amorphous In-Zn mixed oxide with a molar In-to-Zn ratio of 5:1, O atom (bonded to 3 In and 1 Zn; 2.99 Å from the defect) at an O vacancy (charge +2; the missing O was bonded to 3 In; nearest metals In at 2.3 Å, In at 2.5 Å, In at 3.0 Å, In at 3.6 Å and In at 3.7 Å) by HSE06 on r²SCAN geometries (remark: such values missed their lab check; a learned potential made the glass; includes a lasting rearrangement of the glass; the sign means little, as η is near 1) => ¹⁷O NMR quadrupolar coupling parameter C_Q 3.02 MHz
amorphous In-Zn mixed oxide with a molar In-to-Zn ratio of 2:1, Zn atom (bonded to 4 O; 2.61 Å from the defect) at interstitial H (charge -1; as a hydroxyl; nearest metals In at 2.4 Å, In at 2.5 Å, In at 2.6 Å, Zn at 2.6 Å and In at 2.9 Å) by DFT (r2SCAN) (remark: such values missed their lab check; a learned potential made the glass; the structure isn't a minimum in HSE06; it may ionize in a larger cell; metals trap two of the electrons, and in HSE06 such forms are almost never as stable as charge +1; includes a lasting rearrangement of the glass; the sign means little, as η is near 1) => nuclear quadrupole coupling constant C_Q of ⁶⁷Zn 15.7 MHz, electric-field-gradient (EFG) asymmetry η 0.91